Relaxed structures from a DFT study of the recoil ejection of F from the surface of fluorinated rutile SnO2(110), with 4.7 terminal F and 4.7 bridging F per nm²

They can include metastable forms, forms that only their symmetry keeps from distorting, and reference structures, such as a clean host or a free molecule. Many lattices were held, and may come from another functional. Learned potentials proposed many of the starting structures, and made any amorphous part.

A slab (24 F, 84 O and 48 Sn atoms), relaxed in r2SCAN with the first 78 atoms held:
156
Lattice="11.7086 0 0 4.0184 10.9974 0 0 0 28" pbc="T T F"
F 2.622 1.834 2.001
F 5.241 3.667 2.001
F 7.865 5.499 2.001
F 10.487 7.33 2.001
F 13.108 9.16 2.001
F 4.019 10.996 2
F 7.162 0.92 2.77
F 9.783 2.751 2.77
F 12.404 4.586 2.769
F 3.317 6.419 2.77
F 5.939 8.251 2.77
F 8.559 10.085 2.769
Sn 11.705 0.003 3.897
Sn 2.618 1.837 3.897
Sn 5.239 3.67 3.898
Sn 7.86 5.502 3.898
Sn 10.481 7.336 3.897
Sn 13.102 9.168 3.897
O 9.626 0.186 4.003
O 4.697 1.655 4.011
O 12.247 2.019 4.004
O 7.318 3.487 4.01
O 3.159 3.853 4.006
O 9.939 5.321 4.011
O 5.781 5.686 4.006
O 12.56 7.154 4.012
O 8.402 7.519 4.005
O 3.473 8.987 4.01
O 11.023 9.352 4.005
O 6.094 10.82 4.011
Sn 5.851 0.004 4.1
Sn 8.472 1.837 4.1
Sn 11.093 3.67 4.098
Sn 13.714 5.503 4.1
Sn 4.627 7.336 4.1
Sn 7.248 9.169 4.099
O 7.161 0.921 5.353
O 9.782 2.755 5.352
O 12.402 4.587 5.352
O 3.316 6.42 5.352
O 5.937 8.254 5.352
O 8.558 10.087 5.352
O 11.704 0.006 5.982
O 2.617 1.838 5.983
O 5.239 3.671 5.983
O 7.86 5.503 5.983
O 10.481 7.336 5.983
O 13.102 9.17 5.983
Sn 1.308 0.92 7.277
Sn 3.929 2.753 7.277
Sn 6.55 4.586 7.278
Sn 9.171 6.419 7.278
Sn 11.792 8.252 7.277
Sn 14.413 10.085 7.277
O 9.217 0.771 7.363
Sn 7.162 0.921 7.416
O 5.106 1.071 7.364
O 11.839 2.604 7.364
Sn 9.783 2.753 7.415
O 7.727 2.903 7.363
O 2.751 4.437 7.364
Sn 12.404 4.586 7.414
O 10.348 4.736 7.364
O 5.373 6.27 7.362
Sn 3.317 6.42 7.415
O 12.969 6.569 7.362
O 7.994 8.103 7.363
Sn 5.938 8.252 7.415
O 3.882 8.402 7.363
O 10.615 9.936 7.362
Sn 8.559 10.085 7.415
O 6.503 10.235 7.362
O 11.706 0.004 8.594
O 2.618 1.837 8.595
O 5.239 3.67 8.595
O 7.86 5.504 8.595
O 10.482 7.336 8.595
O 13.102 9.169 8.594
O 7.161 0.922 9.463
O 9.782 2.755 9.463
O 12.403 4.588 9.463
O 3.316 6.421 9.463
O 5.937 8.253 9.463
O 8.558 10.086 9.463
Sn 11.704 0.005 10.644
Sn 2.617 1.838 10.644
Sn 5.238 3.671 10.644
Sn 7.859 5.504 10.644
Sn 10.48 7.337 10.644
Sn 13.102 9.17 10.644
O 9.648 0.155 10.693
O 4.673 1.689 10.694
O 12.27 1.988 10.693
O 7.294 3.522 10.694
O 3.182 3.821 10.693
O 9.915 5.354 10.694
O 5.803 5.654 10.693
O 12.537 7.187 10.694
O 8.424 7.487 10.693
O 3.449 9.02 10.694
O 11.046 9.32 10.693
O 6.07 10.853 10.694
Sn 5.85 0.005 10.786
Sn 8.472 1.838 10.786
Sn 11.093 3.671 10.785
Sn 13.714 5.504 10.786
Sn 4.626 7.337 10.786
Sn 7.247 9.17 10.786
O 7.16 0.923 12.09
O 9.782 2.756 12.089
O 12.402 4.589 12.089
O 3.315 6.422 12.09
O 5.936 8.255 12.09
O 8.557 10.088 12.09
O 11.704 0.008 12.716
O 2.617 1.84 12.716
O 5.238 3.673 12.717
O 7.859 5.506 12.717
O 10.48 7.339 12.717
O 13.101 9.172 12.716
Sn 1.307 0.923 13.977
Sn 3.928 2.756 13.978
Sn 6.549 4.589 13.978
Sn 9.17 6.421 13.978
Sn 11.792 8.254 13.977
Sn 14.413 10.087 13.977
O 9.24 0.741 14.075
O 5.082 1.106 14.078
O 11.861 2.574 14.075
O 7.703 2.939 14.078
O 2.774 4.407 14.076
O 10.324 4.771 14.078
O 5.395 6.24 14.076
O 12.945 6.604 14.077
O 8.016 8.072 14.076
O 3.858 8.437 14.077
O 10.637 9.905 14.075
O 6.479 10.27 14.077
Sn 7.161 0.923 14.184
Sn 9.783 2.755 14.184
Sn 12.404 4.588 14.184
Sn 3.316 6.422 14.184
Sn 5.937 8.255 14.184
Sn 8.559 10.087 14.184
F 11.703 0.011 15.317
F 2.615 1.844 15.318
F 5.237 3.677 15.318
F 7.857 5.509 15.318
F 10.479 7.343 15.318
F 13.1 9.175 15.317
F 7.161 0.927 16.092
F 9.783 2.759 16.092
F 12.403 4.594 16.092
F 3.315 6.428 16.092
F 5.936 8.26 16.093
F 8.557 10.093 16.092
